Calculated properties

r²SCAN with HSE06 band edges gives a-ZrO2 with a crystalline ScZr overlayer, interfacial oxygen 2 nm⁻² (remark: a learned potential made the glass; doubtful) a hole barrier height of 4.386 eV.

r²SCAN with HSE06 band edges predicts that a-ZrO2 with a Ti3Tl overlayer (remark: a learned potential made the glass; doubtful) has a hole barrier height of 4.134 eV.

r²SCAN with HSE06 band edges predicts that a-HfO2 with a largely disordered AlPd overlayer, interfacial oxygen 7 nm⁻² (remark: a learned potential made the glass; doubtful) has a hole barrier height of 3.803 eV.

r²SCAN with HSE06 band edges gives a-Al2O3 with a largely disordered Pb3Ti overlayer, interfacial oxygen 2 nm⁻² (remark: a learned potential made the glass; doubtful) a hole barrier height of 4.243 eV.

r²SCAN with HSE06 band edges gives crystalline MoRu on amorphous ZrO2 with 4.5 O/nm² between them (remark: a learned potential made the glass; doubtful) a hole barrier height of 3.484 eV.

r²SCAN with hybrid band edges gives amorphous Ga0.6Ge0.4O1.7 on 4H-SiC (remark: a learned potential made the glass) a valence-band offset (4H-SiC minus Ga0.6Ge0.4O1.7) of 3.233 eV.

r²SCAN with hybrid band edges gives the a-Sc0.7Si0.3O1.65/4H-SiC interface (remark: a learned potential made the glass) a valence-band offset (4H-SiC minus Sc0.7Si0.3O1.65) of 2.394 eV.

r²SCAN with HSE06 band edges predicts that a-HfO2 with a crystalline Mo3Ir overlayer, interfacial oxygen 2 nm⁻² (remark: a learned potential made the glass; doubtful) has a hole barrier height of 3.577 eV.

r²SCAN with HSE06 band edges gives a-Al2O3 with a crystalline Cu3Ta overlayer (remark: a learned potential made the glass; doubtful) a hole barrier height of 4.235 eV.

r²SCAN with hybrid band edges gives amorphous Ga0.6Hf0.4O1.24N0.31 on GaN (remark: a learned potential made the glass) a valence-band offset (GaN minus Ga0.6Hf0.4O1.24N0.31) of 0.546 eV.

r²SCAN with hybrid band edges predicts that the a-Hf0.5Zr0.5O1.22N0.52/GaN interface (remark: a learned potential made the glass) has a valence-band offset (GaN minus Hf0.5Zr0.5O1.22N0.52) of 0.354 eV.

r²SCAN with hybrid band edges gives the a-Ga0.6Ti0.4O1.7/GaN interface (remark: a learned potential made the glass) a valence-band offset (GaN minus Ga0.6Ti0.4O1.7) of 1.164 eV.